Task: estimate the result of a mean-field microkinetic model on optB88-vdW//rev-vdW-DF2 (worse than guessing on published processes) for thermal ALD cycle Pt(CH₂CHCH₂)₂/purge/HI/purge/H₂/purge for Pt growth on Pt(111) (doses: 10 Pa for 2 s then 100 Pa for 10 s then 100 Pa for 10 s, with 5 s purges) (remark: this model missed its lab check; the precursor already loosens a ligand as it lands; the model has no sink for the precursor's carbon, so any that stays limits growth; near this end, growth that counts as self-limited may still rise with the dose).
Answer: ALD window lower temperature limit, 50–400 °C scan 275 °C

Task: estimate the RPBE-D3(0) on r2SCAN+rVV10 geometries result for atomic carbon (one atom) on a freestanding monolayer h-BN nanosheet with a single N-site vacancy (after relaxation the defect differs on its two sides, one called upper) (remark: barely checked against measurements).
Answer: energy of the deepest site relative to adsorption on the pristine sheet -9.38 eV

Q: What does HSE06 hybrid DFT give for a complex of oxygen-site fluorine and hafnium-site yttrium in monoclinic HfO₂ (#14) (ground-state configuration in each charge state) (remark: the supercell may bias an open shell's anisotropy; not checked against measurements)?
A: The E_f(strained) − E_f(unstrained) for q = +1 at E_F = E_VBM, hydrostatic ΔV/V_0 = -1.5% is 109 meV, the E_f(strained) − E_f(unstrained) for q = +1 at E_F = E_VBM, hydrostatic ΔV/V_0 = +1.5% is -136 meV, the E_form(ε_biax = -2%) − E_form(ε_biax = 0), (001) plane, q = +1, E_F = E_V is 179 meV, the E_form(ε_biax = +2%) − E_form(ε_biax = 0), (001) plane, q = +1, E_F = E_V is -240 meV, the change in defect formation energy at -1% strain under uniaxial stress along [100], charge state +1, Fermi level at the VBM is 24 meV and the change in defect formation energy at +1% strain under uniaxial stress along [100], charge state +1, Fermi level at the VBM is -35 meV.

Task: estimate the HISS result for N replacing O near the interface of an amorphous SiO₂ layer on amorphous InGaZnO₄ (6.5 Å into the amorphous InGaZnO4 from interface 1, at a site bonded to 1 Ga + 1 In + 1 Zn, Fermi level at the VBM of amorphous InGaZnO4, against N2 molecules and O2 molecules) (remark: one site in one model; includes a wider rearrangement of the stack; a lower state of another sort isn't counted; not converged with the cell's size; an unsure charge correction; not checked against measurements).
Answer: formation energy for a defect charge of +5 -8.80 eV

Q: What does r2SCAN+rVV10 give for a short-circuited Pt(111)/Hf₀.₅Zr₀.₅O₂(111)/Pt(111) capacitor with the film in the ferroelectric Pca2_1 phase (6 cation planes thick, ordered alloy, fcc Pt strained to fit the film, abrupt single-domain model, polarization counted from cubic fluorite, with 1 O added for each outermost cation at its top interface, polarized away from the top interface) (remark: not checked against measurements)?
A: The mean bulk cation–anion polar displacement along the out-of-plane direction is 0.17 Å.

Q: What does binary-encounter-Bethe (BEB) theory on G0W0 levels//ωB97X-D3(BJ) give for gaseous LuOF (name: fluorooxolutetium) (remark: not checked against measurements)?
A: The total electron-impact ionization cross section Q_ion(70 eV) is 7.98 Å², the total electron-impact ionization cross section Q_ion(100 eV) is 8.28 Å², the total electron-impact ionization cross section Q_ion(200 eV) is 7.52 Å², the total electron-impact ionization cross section Q_ion(500 eV) is 5.26 Å² and the total electron-impact ionization cross section Q_ion(1000 eV) is 3.57 Å².

Q: What does r2SCAN meta-GGA give for Si_Al at the Al core of the 30° Shockley partial dislocation in AlSb (aluminum antimonide) (#216) (Burgers vector 1/6⟨112⟩, line along ⟨110⟩, glide plane (111), core structure: glide set, with its core atoms paired along the line, one defect per 17.5 Å of line) (remark: this method missed its lab check in Si; includes the potential of a charged line, which depends on the cell)?
A: The E_b to the dislocation (E_b > 0 attractive), E_F − E_VBM = 0.14 eV is 0.86 eV and the E_b to the dislocation (E_b > 0 attractive), E_F − E_VBM = 1 eV is 0.86 eV.

Q: What does PBEsol on HSE06 geometries give for a complex of gallium-site scandium and a vacancy on the gallium sublattice in hexagonal GaN (charge -2, spin 1/2, about C1 symmetry, nucleus: Ga with 4 N at 1.92 to 1.95 Å, 1.93 Å from the atom with the most spin)?
A: The ⁶⁹Ga nuclear quadrupole coupling eQV_zz/h is -13.5 MHz and the N↑ − N↓ in the atom's Voronoi cell is 0.000 electrons.

Task: estimate the r2SCAN+rVV10 result for the band of the Si-H stretch of SiH bonded to three C (the higher in wavenumber of 2 such; 2 modes per cell) beside the reacting site before the step SiH4(g) → SiH3* + H* (at two bonded surface atoms (bare Si and bare C)) on 4H-SiC(11-20) with adsorbed H covering the rest of the surface (slab model with a cell area of 1.1 nm²).
Answer: intensity-weighted ⟨ν̃_harm⟩ 2197 cm⁻¹, anharmonicity-corrected wavenumber (Morse model) 2119 cm⁻¹ and harmonic vibrational frequency upon H-to-D isotopic substitution 1580 cm⁻¹

Q: What does DFT (PBEsol) give for the band of the O-H stretch of OH bonded to Hf (the higher in wavenumber of 2 such; one mode per cell) at the reacting site after the step O-H* + O-Hf(OH)3* → (O)2Hf(OH)2* + H2O (earlier: HfCl4 binds at O-H and loses Cl as HCl, then H2O replaces the grafted group's Cl with OH, releasing HCl (three times)) on a-SiO₂ (4.1 OH/nm²) (slab model with a cell area of 1.5 nm²) (remark: such values missed their lab check in r2SCAN+rVV10; one small patch, and a learned potential made the glass; the product may have lower forms)?
A: The harmonic frequency is 3828 cm⁻¹.

Q: What does PBEsol ΔSCF on HSE06 geometries give for a Ge atom (bonded to 3 Si at 2.40 to 2.67 Å and 1 Ge at 2.52 Å; 2.1 Å from the defect's centre; 6.0 Å into the Si0.5Ge0.5 from the interface) at a Ge vacancy (charge -2; 4.9 Å into the Si0.5Ge0.5 from the interface) in a stack of epi-Si₀.₅Ge₀.₅ on (001) Si with no strain relaxation (remark: atoms' shifts narrowly missed their lab check; one small model of the interface)?
A: The change in the same atom's Ge 2p binding energy on introducing the defect is -0.77 eV, the initial-state contribution to the Ge 2p core-level shift relative to the same atom without the defect is -0.65 eV and the final-state contribution to the Ge 2p core-level shift relative to the same atom without the defect is -0.12 eV.

Q: What does HSE06 hybrid DFT give for Ga on Si's site next to interstitial Co in diamond cubic Si (Fd-3m) (charge 0, spin 1, about C3v symmetry, nucleus: Co with 1 Ga at 2.43 Å and 9 Si at 2.45 to 2.76 Å, part of the defect and with the most spin)?
A: The N↑ − N↓ in the atom's Voronoi cell is 1.807 electrons, the spin-up minus spin-down s occupation in the atom's PAW sphere is 0.008 electrons, the p-orbital spin population in the atom's PAW sphere is 0.008 electrons and the integrated d spin density inside the atomic PAW sphere is 1.799 electrons.

Task: estimate the G0W0@ωB97X-D3(BJ)//ωB97X-D3(BJ) result for gaseous SiHF2Br (name: bromodifluorosilane).
Answer: binding energy of occupied level 1, counted from the highest, with levels of like energy grouped 11.8 eV, binding energy of occupied level 2, counted from the highest, with levels of like energy grouped 11.9 eV, binding energy of occupied level 3, counted from the highest, with levels of like energy grouped 13.4 eV, binding energy of occupied level 4, counted from the highest, with levels of like energy grouped 15.4 eV, binding energy of occupied level 5, counted from the highest, with levels of like energy grouped 16.1 eV and binding energy of occupied level 6, counted from the highest, with levels of like energy grouped 16.4 eV

Q: What does DD-PBE0 on r2SCAN geometries give for an Co atom dissolved interstitially in amorphous TeO₂ (E_F − E_VBM = E_g/2) (remark: not checked against measurements; a learned potential made the glass)?
A: The stable charge state q is 2 e.

Q: What does transition-state theory on ωB97M-V//r2SCAN+rVV10 give for the etch step CH3F(g) → CH3 (on 1 P) + F (on 1 In) (CH3F breaking its C-F bond) on unpassivated InP(110) surface (in-plane supercell area: 1.47 nm2) (remark: not checked against measurements)?
A: The log10 of the pseudo-first-order rate constant in s⁻¹ per free site, from the gas at 1 Torr and 25 °C is -5.1, the log10 of the pseudo-first-order rate constant in s⁻¹ per free site, from the gas at 1 Torr and 250 °C is -2.1, the log10 of the pseudo-first-order rate constant in s⁻¹ per free site, from the gas at 1 Torr and 600 °C is -0.3, the common logarithm of the elementary-step rate constant in s⁻¹ at 25 °C, referenced to the adsorbed state is -2.8, the common logarithm of the elementary-step rate constant in s⁻¹ at 250 °C, referenced to the adsorbed state is 3.3 and the common logarithm of the elementary-step rate constant in s⁻¹ at 600 °C, referenced to the adsorbed state is 6.6.

Task: estimate the r2SCAN meta-GGA result for zinc-site lead in zincblende ZnSe.
Answer: N_unpaired (q = +2) 0.0, N_unpaired (q = +1) 1, N_unpaired (q = 0) 0.0 and local magnetic moment on the Pb atom in charge state +1, within its PAW sphere 0.11 Bohr magnetons